{"compound": "Sc3CrS6", "space_group": "R-3", "method": "r2SCAN and HSE06", "high-frequency dielectric constant ε∞": 7.31, "ε_ionic": 9.63, "refraction index": 2.70, "double refraction": 0.014, "below-bandgap Fresnel reflectance": 0.212, "electronic polarizability αe [Å³ per formula unit]": 32.7}
{"compound": "loellingite FeAs2", "system": "calculated at 600 K", "method": "DFT (r2SCAN)", "lattice heat conductivity [W/(m K)]": 17, "lattice thermal conductivity κl in the absence of isotopic disorder [W/(m K)]": 17, "lattice thermal conductivity κL for 100 nm grains [W/(m K)]": 13, "phonon thermal diffusivity [mm²/s]": 6.5, "isochoric heat capacity Cv [MJ/(m³ K)]": 2.69, "Cv-weighted anharmonic phonon linewidth as % of frequency": 0.69}
{"compound": "Ac2O3", "space_group": "P-3m1", "system": "hole-type charge carriers", "method": "HSE06 + spin-orbit coupling", "highest power factor normalised by the relaxation time at 300 K [×10¹⁰ W/(m K² s)]": 30, "highest power factor normalised by the relaxation time at 600 K [×10¹⁰ W/(m K² s)]": 45, "highest power factor normalised by the relaxation time at 900 K [×10¹⁰ W/(m K² s)]": 49}
{"compound": "YAgTe2", "space_group": "P-42_1m", "system": "calculated at 300 K", "method": "r2SCAN+rVV10", "phonon frequency at 50% of cumulative κ_lat (grain size 100 nm) [cm^-1]": 36, "phonon frequency at 90% of cumulative κ_lat (grain size 100 nm) [cm^-1]": 149}